crystal & space group & case & functional & bulk modulus [GPa] & measured \\
\hline
ordered Mg2Si0.25Ge0.75 & Pm-3m, no. 221 & - & PET-OMAD-S (machine-learned potential) & 50 & - \\
boron nitride & F-43m, no. 216 & (001) in-plane biaxial strain of -1.5% & DFT (PBEsol) & 420 & unstrained BN (cubic, F-43m): bulk modulus 387 GPa \\